First-principles data

* hexagonal boron nitride, complex formed by Mg incorporated on the B sublattice and Mg incorporated on the B sublattice, at the measured lattice, charge 0, atom: N with 1 B at 1.46 Å, 1 N at 1.57 Å and 2 Mg at 2.03 to 2.08 Å, 1.0 Å from the defect: HSE06 ΔSCF on r2SCAN geometries (remark: such values missed their lab check) binding-energy shift of the N 1s photoemission peak from its position in the defect-free material 0.06 eV
* SiO2/Si3N4 stack, N atom (bonded to 3 Si at 1.67 to 1.75 Å; bonded to the added Si; 6.4 Å into the amorphous Si3N4 from the other interface) at interstitial Si (charge +2; 6.8 Å into the amorphous Si3N4 from the interface) in a stack: PBEsol ΔSCF on HSE06 geometries (remark: atoms' shifts narrowly missed their lab check; one small model of the interface; includes a wider rearrangement of the stack; a bond of the stack has broken; not converged with the cell's size) defect-induced shift in the N 1s binding energy of the same atom 0.58 eV, N 1s chemical shift due to initial-state effects, relative to the same atom in the defect-free system 0.93 eV
* wurtzite aluminum nitride in No. 186, complex formed by O incorporated on the N sublattice and Y incorporated on the Al sublattice, charge +1, atom: N with 3 Al at 1.87 to 1.88 Å and 1 Y at 2.19 Å, 2.2 Å from the defect: PBEsol ΔSCF on r2SCAN geometries (remark: such values missed their lab check) binding-energy shift of the N 1s photoemission peak from its position in the defect-free material 0.10 eV
* bare Mo(110), N atom (bonded to 2 C and Mo) of intact adsorbed Mo(NMe2)4, coverage 0.89 per nm²: PBEsol ΔSCF on r2SCAN+rVV10 geometries (remark: not checked against measurements; partly dissociated, with a bond stretched by over 18%) core-level N 1s binding-energy shift (relative to N bonded to 2 C and Mo in gaseous Mo(NMe2)4, after adding the adsorbate-free surface's work function) -0.40 eV
* bare Ge(100), with buckled dimers (p(2×2)), N atom (bonded to 3 H, and to Ge of the surface) of intact adsorbed NH3, coverage 0.78 per nm²: PBEsol ΔSCF on r2SCAN+rVV10 geometries (remark: not checked against measurements) N 1s chemical shift referenced to the nitrogen atom bonded to 3 H in the free NH3 molecule 0.48 eV
* α-cristobalite SiO2(101) with 4.9 single silanols per nm², N atom (in a molecule with no bond to the surface; bonded to 2 C and Si; accepting an H bond from O; one of 2 alike) of intact adsorbed SiH2(NMe2)2, coverage 0.61 per nm²: HSE06 ΔSCF on r2SCAN+rVV10 geometries (remark: not checked against measurements) core-level N 1s binding-energy shift (relative to N bonded to 2 C and Si in gaseous SiH2(NMe2)2) 0.69 eV
* hydroxylated wurtzite ZnO(0001) (5.6 bridging OH/nm²), N atom (in C4H12GaN2; bonded to 2 C and Ga, and to Zn of the surface) of the adsorbed product of the step O-H* + Ga(NMe2)3 → O-Ga(NMe2)2* + HNMe2, surface concentration Γ = 0.92 nm⁻²: r2SCAN ΔSCF on r2SCAN+rVV10 geometries (remark: not checked against measurements; the slab has an unscreened polarization field; the product may have lower forms) core-level N 1s binding-energy shift (relative to N bonded to 2 C and Ga in gaseous Ga(NMe2)3) -1.88 eV, initial-state part of the N 1s shift (relative to N bonded to 2 C and Ga in gaseous Ga(NMe2)3) -0.65 eV, final-state (screening) part of the N 1s shift (relative to N bonded to 2 C and Ga in gaseous Ga(NMe2)3) -1.23 eV
* Rh(111) (clean surface), N atom (bonded to 2 C and Ta, and to Rh of the surface; one of 3 alike) of intact adsorbed Ta(NMe2)5, surface concentration Γ = 1.01 nm⁻²: PBEsol ΔSCF on r2SCAN+rVV10 geometries (remark: not checked against measurements; at best metastable, as a reacted form is lower) core-level N 1s binding-energy shift (relative to N bonded to 2 C and Ta in gaseous Ta(NMe2)5, a mean over 5 such atoms, after adding the adsorbate-free surface's work function) 0.77 eV
* hydroxyl-covered (0001) face of alpha-Al2O3 bearing 15.3 bridged OH groups per square nanometre, N atom (in C10H24N3W; bonded to C and W; accepting an H bond from O; one of 2 alike) of the adsorbed product of the step O-H* + W(NtBu)2(NMe2)2 → O-W(NtBu)2(NMe2)* + HNMe2, surface concentration Γ = 0.73 nm⁻²: HSE06 ΔSCF on r2SCAN+rVV10 geometries (remark: not checked against measurements; the product may have lower forms) core-level N 1s binding-energy shift (relative to N bonded to C and W in gaseous W(NtBu)2(NMe2)2) -1.61 eV
* Ir(111), with a quarter layer of O in fcc hollows (2×2), N atom (in C2H7NSi; bonded to 2 C and Si, and to Ir of the surface) of reacted SiH3(NMe2) (split into C2H7NSi (on Ir and O), H (on Ir) and OH (with O from the slab, with no bond to the surface)), coverage 0.98 per nm²: r2SCAN ΔSCF on r2SCAN+rVV10 geometries (remark: not checked against measurements; other products may be lower) core-level N 1s binding-energy shift (relative to N bonded to 2 C and Si in gaseous SiH3(NMe2), after adding the adsorbate-free surface's work function) -0.02 eV, initial-state part of the N 1s shift (relative to N bonded to 2 C and Si in gaseous SiH3(NMe2), after adding the adsorbate-free surface's work function) 2.96 eV, final-state (screening) part of the N 1s shift (relative to N bonded to 2 C and Si in gaseous SiH3(NMe2), after adding the adsorbate-free surface's work function) -2.98 eV
* Si3N4 on polar Al0.25Ga0.75N surfaces, N atom (bonded to 2 Si at 1.72 to 1.77 Å and 1 Ga at 1.96 Å; 0.0 Å from the defect's centre; 1.3 Å into the amorphous Si3N4 from the interface at the metal face (0001) of Al0.25Ga0.75N) at an N dangling bond (backed by two Si and one Ga) (charge -1; 1.3 Å into the amorphous Si3N4 from the interface at the metal face (0001) of Al0.25Ga0.75N) in a stack: r2SCAN ΔSCF on HSE06 geometries (remark: atoms' shifts narrowly missed their lab check; one small model of the interface) defect-induced shift in the N 1s binding energy of the same atom -2.09 eV
* Co(0001) (clean surface), N atom (in C6H18N3Ti; bonded to 2 C and Ti, and to Co of the surface) of the adsorbed product of the step Ti(NMe2)4 → Ti(NMe2)3* + NMe2*, surface concentration Γ = 1.19 nm⁻²: PBEsol ΔSCF on r2SCAN+rVV10 geometries (remark: not checked against measurements; the product may have lower forms) N 1s binding energy shift with respect to N bound to 2 C and one Ti in gas-phase TDMAT (work function of the adsorbate-free surface added) 0.57 eV
* ordered Hf0.5Zr0.5O2 in No. 7, complex formed by N incorporated on the O sublattice and Sr incorporated on the Hf sublattice, polar orthorhombic phase, Hf and Zr in alternate (001) planes, charge -1, on the O site with 2 Hf at 2.12 to 2.24 Å and 2 Zr at 2.15 to 2.26 Å, atom: N with 1 O at 1.53 Å, 1 Hf at 2.12 Å, 2 Zr at 2.12 to 2.37 Å and 1 Sr at 2.53 Å, part of the defect: r2SCAN ΔSCF (remark: such values missed their lab check) N 1s core-level binding energy shift relative to substitutional N on the O site in charge state -1 2.79 eV, initial-state N 1s binding-energy shift with respect to the N_O defect with charge -1 2.45 eV, final-state relaxation contribution to the N 1s BE shift (reference: N on the O sublattice at charge -1) 0.34 eV
* Si(001)–Si3N4 interface, N atom (bonded to 2 Si at 1.66 to 1.67 Å with an angle of 128°; 2.5 Å from the defect's centre; 0.3 Å into the amorphous Si3N4 from the interface) at interstitial H (charge -1; 0.8 Å into the Si from the interface) in a stack: HSE06 ΔSCF (remark: atoms' shifts narrowly missed their lab check; one small model of the interface) defect-induced shift in the N 1s binding energy of the same atom -2.21 eV
* am-HfO2 with a surface OH concentration of 6.7 per nm², N atom (bonded to 2 C and Mo, and to Hf of the surface) of intact adsorbed Mo(NMe2)4, surface concentration Γ = 0.84 nm⁻²: r2SCAN ΔSCF on r2SCAN+rVV10 geometries (remark: not checked against measurements; one small patch, and a learned potential made the glass; a lower magnetic state wasn't used; at best metastable, as a reacted form is lower) core-level N 1s binding-energy shift relative to N bonded to 2 C and Mo in gaseous Mo(NMe2)4 -0.86 eV, initial-state part of the N 1s shift (relative to N bonded to 2 C and Mo in gaseous Mo(NMe2)4) 0.10 eV, final-state (screening) part of the N 1s shift (relative to N bonded to 2 C and Mo in gaseous Mo(NMe2)4) -0.96 eV
* Al2O3/GaN(0001), N atom (bonded to 4 Ga at 1.89 to 1.96 Å; 3.4 Å from the defect's centre; 1.6 Å into the GaN from the interface at the Ga face (0001) of GaN) at an N vacancy with added F (charge 0; 0.4 Å into the GaN from the interface at the Ga face (0001) of GaN) in a stack: r2SCAN ΔSCF on HSE06 geometries (remark: atoms' shifts narrowly missed their lab check; one small model of the interface; the glass has partly ordered) defect-induced shift in the N 1s binding energy of the same atom 0.28 eV
* zircon-type hafnium silicate, complex formed by N incorporated on the O sublattice and H in an interstitial position, charge +2, atom: N with 1 H at 1.03 Å, 1 O at 1.51 Å, 1 Si at 1.83 Å and 1 Hf at 2.20 Å, part of the defect: PBEsol ΔSCF on r2SCAN geometries (remark: such values missed their lab check; less sure, as charge may have moved towards the hole) N 1s core-level binding energy shift relative to substitutional N on the O site in charge state -1 6.26 eV
* Pt(111) (clean surface), N atom (in N2; bonded to N) of reacted N2O (split into N2 (on Pt) and O (on Pt)), surface concentration Γ = 0.94 nm⁻²: r2SCAN ΔSCF on r2SCAN+rVV10 geometries (remark: not checked against measurements; other products may be lower) core-level N 1s binding-energy shift (relative to N bonded to N and O in gaseous N2O, after adding the adsorbate-free surface's work function) -7.42 eV, initial-state part of the N 1s shift (relative to N bonded to N and O in gaseous N2O, after adding the adsorbate-free surface's work function) -2.51 eV, final-state (screening) part of the N 1s shift (relative to N bonded to N and O in gaseous N2O, after adding the adsorbate-free surface's work function) -4.91 eV
* (0001) surface of β-Si3N4 with NH2 and NH coverages of 6.0 and 6.0 nm⁻², N atom (in BClH3N2; bonded to H, B and N) of the adsorbed product of the step N-BCl2* + N2H4 → N-BCl(NHNH2)* + HCl (earlier: BCl3 binds at N-H and loses Cl as HCl), surface concentration Γ = 0.67 nm⁻²: HSE06 ΔSCF on r2SCAN+rVV10 geometries (remark: not checked against measurements; the product may have lower forms) N 1s CLS vs. the N site with 2 H and one N as bonded neighbors in gas-phase N2H4 -2.54 eV
* clean (010) face of orthorhombic NiSi (Pnma, shortest axis b), N atom (in C6H18N3Sn; bonded to 2 C and Sn) of reacted Sn(NMe2)4 (split into C6H18N3Sn (on Ni and Si) and C2H6N (on Si)), surface concentration Γ = 0.44 nm⁻²: r2SCAN ΔSCF on r2SCAN+rVV10 geometries (remark: not checked against measurements; the thin slab distorts; the surface is metastable, as it has a lower form; other products may be lower; a charge-transfer final state, so the main line may lie higher) vacuum-referenced N 1s binding-energy shift (using the adsorbate-free surface work function) relative to N bonded to 2 C and Sn in gaseous Sn(NMe2)4 -0.65 eV, final-state (screening) part of the N 1s shift (relative to N bonded to 2 C and Sn in gaseous Sn(NMe2)4, after adding the adsorbate-free surface's work function) -1.82 eV